Crystal, Symmetry, System, Theory, Remark, Result
C, Fd-3m, "Na on C's site, in its lowest form at each charge", HSE06, -, "relaxation volume of the defect with charge 0 10.3 Å^3; rate of change of formation energy with (001) in-plane biaxial tensile strain at charge 0 -534 meV/%; strain derivative of the defect formation energy under uniaxial tension along [110], charge state 0 -264 meV/%"
"aq. HO2⁻ oxidation of Ge(OH)2F-SiH3 (Ge-Si bond, cluster model for SiGe)", -, "3 further explicit waters, etchant at 1 mol/L, multistep oxidation", PBE0-D3(BJ)/SMD//B3LYP-D4, this method missed its lab check; the change with temperature is unreliable; ωB97M-V's barriers for Ge and SiGe are far above those from measured etch rates, decadic logarithm of the Eyring–Polanyi rate per bond in s⁻¹ at 80 °C with etchant at 1 mol dm⁻³ 3.2
structural model 3 of SiO2 on (001)-oriented Si, -, O atom (bonded to 2 Si at 1.63 to 1.66 Å with an angle of 130°; 3.4 Å from the defect's centre; 0.8 Å into the amorphous SiO2 from the interface) at a Si dangling bond (backed by three Si) (charge 0; spin moment 1 μB; 0.9 Å into the Si from the interface) in a stack, r2SCAN ΔSCF on HSE06 geometries, atoms' shifts narrowly missed their lab check; one small model of the interface; the mean of any spin-split line, XPS binding-energy shift of O 1s from the same atom's defect-free value 0.00 eV
HfSi, Pnma, "jump of one host Si atom into a neighboring Si vacancy, 3.77 Å jump with fractional vector 0, 1, 0", RPBE + a wind-force scattering model, the same calculation in r2SCAN missed its lab check; its sign is often wrong in transition metals, "electromigration wind-force coefficient K, Z*_wind × ρ, with j parallel to the jump vector (negative = force in the direction of electron flow) 270 micro-ohm cm"